Computed values

According to r²SCAN, Co2Ni3Zn2Ga2Ge2 [Immm] has a bulk modulus B0 of 144 GPa. According to r²SCAN, AmF2 [Pnma] has a bulk modulus B0 of 76 GPa.